Calculated properties

SrPd9Pt3 (C2/m) by r²SCAN → plasma frequency 3.39 eV, rms Fermi velocity 2.48 ×10⁵ m/s, resistivity times mean free path 12.3 ×10⁻¹⁶ Ω m², lowest plasma frequency 2.86 eV, highest plasma frequency 4.15 eV, resistivity times mean free path along best axis 8.66 ×10⁻¹⁶ Ω m²
orthorhombic MgPtGa<sub>4</sub> (Cmcm) by r²SCAN → plasma frequency 5.41 eV, rms Fermi velocity 8.56 ×10⁵ m/s, resistivity times mean free path 15.2 ×10⁻¹⁶ Ω m², lowest plasma frequency 4.39 eV, highest plasma frequency 6.38 eV, resistivity times mean free path along best axis 11.5 ×10⁻¹⁶ Ω m²
monoclinic Mg<sub>12</sub>In<sub>5</sub>Bi<sub>2</sub> (C2/m) by r²SCAN → plasma frequency 3.71 eV, rms Fermi velocity 5.69 ×10⁵ m/s, resistivity times mean free path 22.0 ×10⁻¹⁶ Ω m², lowest plasma frequency 3.52 eV, highest plasma frequency 4.06 eV, resistivity times mean free path along best axis 18.9 ×10⁻¹⁶ Ω m²
monoclinic Sr<sub>2</sub>Ag<sub>2</sub>In<sub>3</sub> (C2/m) by r²SCAN → plasma frequency 4.22 eV, rms Fermi velocity 6.80 ×10⁵ m/s, resistivity times mean free path 20.7 ×10⁻¹⁶ Ω m², lowest plasma frequency 3.47 eV, highest plasma frequency 4.71 eV, resistivity times mean free path along best axis 17.1 ×10⁻¹⁶ Ω m²
Mn2TaTe6 (C2/m) by r²SCAN+rVV10 → plasma frequency 2.52 eV, rms Fermi velocity 4.11 ×10⁵ m/s, resistivity times mean free path 34.4 ×10⁻¹⁶ Ω m², lowest plasma frequency 2.28 eV, highest plasma frequency 2.72 eV, resistivity times mean free path along best axis 30.2 ×10⁻¹⁶ Ω m²
orthorhombic La<sub>5</sub>IrGe<sub>2</sub> (Pbam) by r²SCAN → plasma frequency 1.73 eV, rms Fermi velocity 2.14 ×10⁵ m/s, resistivity times mean free path 38.6 ×10⁻¹⁶ Ω m², lowest plasma frequency 1.13 eV, highest plasma frequency 2.44 eV, resistivity times mean free path along best axis 21.1 ×10⁻¹⁶ Ω m²
Zr6MnGa2 (P-62m) by r²SCAN → plasma frequency 2.80 eV, rms Fermi velocity 2.40 ×10⁵ m/s, resistivity times mean free path 17.5 ×10⁻¹⁶ Ω m², lowest plasma frequency 1.59 eV, highest plasma frequency 4.30 eV, resistivity times mean free path along best axis 8.36 ×10⁻¹⁶ Ω m²
monoclinic La<sub>4</sub>Ru<sub>2</sub>Ag<sub>3</sub> (C2/c) by r²SCAN → plasma frequency 1.92 eV, rms Fermi velocity 2.15 ×10⁵ m/s, resistivity times mean free path 31.5 ×10⁻¹⁶ Ω m², lowest plasma frequency 1.65 eV, highest plasma frequency 2.15 eV, resistivity times mean free path along best axis 26.0 ×10⁻¹⁶ Ω m²